DFT results

* Ca2Pt4Zn3Sn (P-4m2), Al dopant on a Zn site (5-fold site), sublattice concentration 1/12: r²SCAN ΔE_sub -1.19 eV
* La9In3N2 (P-3m1), S dopant on a N site, sublattice concentration 1/4: HSE ΔE_sub -0.58 eV
* Pd3PtCu4 (Im-3m): PET-OMAD-S (machine-learned potential) V/N 13.0 Å³/atom
* Au6CuAl2 (Fmmm): r²SCAN unit-cell parameter a 4.137 angstrom, cell parameter along the b axis 11.28 angstrom, unit-cell parameter c 12.46 angstrom, ρ 14.84 g/cm3, ⟨d_NN⟩ 2.659 angstrom, minimum nearest-neighbour distance 2.642 angstrom
* Co4NiCu (P3m1), (11-20) surface, 3.7 Å film: HSE calculated bandgap 0.00 eV
* SrLaRu2Ge2 (P4mm), Ba dopant on a La site, sublattice concentration 1/4: BEEF-vdW DOS within ~0.4 eV of E_F 0.623 states/eV per atom
* Ag8Zn2Ga, (001) film, about 12 Å thick (on the ordered crystal's own axes), with Li for the outermost Ag: LDA DOS within ~0.2 eV of E_F 0.342 states/eV per atom
* CeAu4ZnGa (I-4m2): HISS magnetization M 0.15 Bohr magnetons per atom
* Na2LaSbTe4 (P2/m): PET-OMAD-S (machine-learned potential) V/N 32.4 Å³/atom
* YRuSn3(100) slab (I4mm), 7.0 Å thick film: r²SCAN ⟨d_NN⟩ 2.706 angstrom
* VTe2 (vanadium ditelluride) (P-6m2): PBEsol+DMFT maximum long-time d-shell magnetic moment in the paramagnetic phase 0.889 μB, maximum equal-time d-shell moment 2.069 μB
* YNi2SiP(100) slab (I4mm), 5.8 Å thick film: GGA-PBEsol surface energy γ 1.93 J m-2
* Sr4Ag4TeS3Br4 (I4mm): PET-OMAD-S (machine-learned potential) (remark: doubtful: the cell and its end members may not have kept one structure) energy relative to the composition-weighted average of SrAgTeBr and SrAgSBr in their P4/nmm forms 1.817 meV atom⁻¹
* WRh (P4/mmm), (110) surface, 7.7 Å film: r2SCAN+rVV10 work function Φ 4.77 eV
* scheelite lutetium niobate: HISS calculated bandgap 6.30 eV
* LaYCu2O4 (P-3m1), (11-20) surface, 5.5 Å film: vdW-DF3-opt2 calculated bandgap 1.49 eV
* V6CrOs5 (Immm): r²SCAN ρ 13.61 g/cm3, ⟨d_NN⟩ 2.550 angstrom, unit-cell parameter a 4.215 angstrom, cell parameter along the b axis 5.980 angstrom, unit-cell parameter c 12.67 angstrom, avg. distance from Os to its 8 NNs 2.596 angstrom
* CdI2-type hafnium diselenide, sheet, 1L: r2SCAN+D3(BJ) ⟨d_NN⟩ 2.666 angstrom, thickness d from the bottommost to the topmost atom 3.104 angstrom, unit-cell parameter a 3.754 angstrom
* Si11C3 (Cm), As dopant on a Si site (site 7 of 11), sublattice concentration 1/33: r²SCAN unit-cell parameter a 6.064 angstrom, cell parameter along the b axis 3.501 angstrom, unit-cell parameter c 21.03 angstrom, average of the 4 shortest interatomic distances from the doping site 2.333 angstrom, volumetric strain based on volume per atom -0.339 %
* In3AlAs4 (I-42m): r²SCAN unit-cell parameter a 5.997 angstrom, unit-cell parameter c 11.98 angstrom
* TiSi3C4 (Amm2), Hf dopant on a Ti site, sublattice concentration 1/6: HSE (remark: doubtful: the cell isn't fully relaxed) ΔE_sub 0.85 eV
* IrIn2 (Fm-3m), neutral Ir on the In site, 24-site supercell: GGA-PBEsol DOS within ~0.4 eV of E_F 0.607 states/eV per atom
* MgLu2Ge2 (P4/mbm): r²SCAN unit-cell parameter a 7.108 angstrom, unit-cell parameter c 4.131 angstrom
* NiAs-type palladium monotelluride(11-20) slab, 10.4 Å thick film: r²SCAN surface energy γ 0.54 J m-2
* CrSn2 (Fddd): HSE (remark: not the ground state) highest spin magnetic moment among all atomic sites 3.727 μB
* Mg5Sn2 (Ibam): r²SCAN DOS within ~0.4 eV of E_F 0.357 states/eV per atom
* FeCo3Ni2 (C2/m): PBEsol+DMFT maximum long-time d-shell magnetic moment in the paramagnetic phase 2.049 μB, maximum equal-time d-shell moment 2.496 μB
* ZrMoSeTe3 (P3m1), neutral vacancy on the Te sublattice (site 3 of 3), 24-site supercell: MGGAC (remark: doubtful: the average over energy may be far from the value at the Fermi level itself, and can even change the other way) DOS within ~0.4 eV of E_F 0.230 states/eV per atom
* Hf2TaSSe5, neutral vacancy on the Hf sublattice (next to 2 S and 4 Se) in a sheet, 27-site supercell: HSE (remark: doubtful) DOS within ~0.4 eV of E_F 0.193 states/eV per atom
* CsRbAg6Te2S2 (Cm): MACE-MPA-0 (machine-learned potential) compression modulus 12 GPa
* YHfSb (P4/nmm), neutral vacancy on the Hf sublattice, 24-site supercell: GGA-PBEsol DOS within ~0.4 eV of E_F 0.791 states/eV per atom
* V2AgS4 (Imm2): PET-MAD-S 1.6 (machine-learned potential) V/N 19.3 Å³/atom